DFT results

Nb/N co-substituted polar orthorhombic ZrO2, Nb at 12.5% of the cation sublattice and N at 6.25% of the anion sublattice, at zero stress, one Zr28Nb4O60N4 SQS realization, spatially uniform switching, roles of polar and spacer layers exchanged by r2SCAN+rVV10 → cell volume per cation at the saddle point 33.94 Å3, calculated E_gap (at the transition state) 3.00 eV
the aqueous cleavage of the Si-O bond of Si(CH3)2(CH2OC(O)(C(CH3)(=CH2)))-OCH3 by OH⁻, 3 further explicit waters, etchant at 1 mol/L, associative path by r2SCAN-D4/SMD//B3LYP-D4 (remark: this method missed its lab check; the change with temperature is unreliable) → log10(k_Eyring/s⁻¹) per bond at 80 °C with 1 mol/L etchant 3.6
aqueous cleavage of the Si-Si bond of SiH(OH)-SiH2 in the ring SiH(OH)(SiH2)3 (a cluster model of amorphous silicon) by HF2⁻, 3 extra explicit H2O, [etchant] = 1 M, associative pathway by LC-ωPBE-D3(BJ)/SMD//B3LYP-D4 (remark: this method missed its lab check) → G(reactant complex) − G(separated reactants) at 25 °C 26.8 kJ mol⁻¹, G_rel of the 1st TS (forming Si–F bond, 25 °C, zero at separated reactants) 52.1 kJ mol⁻¹, Gibbs energy change from the separated reactants to the first intermediate (adduct) at 25 °C 34.6 kJ mol⁻¹, ΔG‡ of TS2 (Si–Si scission, 25 °C) measured from the separated reactants 45.9 kJ mol⁻¹, ΔG of the second intermediate vs. separated reactants (bond broken, new group bound to the center, 25 °C) 14.0 kJ mol⁻¹, Gibbs free energy of TS3 (2 H transfers) relative to the separated reactants at 25 °C 18.2 kJ mol⁻¹
bare a-InGaZnO4, Cl atom (bonded to Si; one of 2 alike) of intact adsorbed SiHCl3, coverage = 0.86/nm2 by r2SCAN ΔSCF on r2SCAN+rVV10 geometries (remark: not checked against measurements; one small patch, and a learned potential made the glass; partly dissociated, with a bond stretched by over 18%; at best metastable, as a reacted form is lower) → chemical shift ΔE_b of the chlorine 2p3/2 binding energy relative to chlorine bonded to silicon in SiHCl3 vapour -0.82 eV, initial-state term of ΔE_B(Cl 2p3/2) relative to Cl attached to Si in SiHCl3 gas 0.40 eV, final-state relaxation contribution to the Cl 2p3/2 chemical shift from chlorine bonded to silicon in the free SiHCl3 molecule -1.22 eV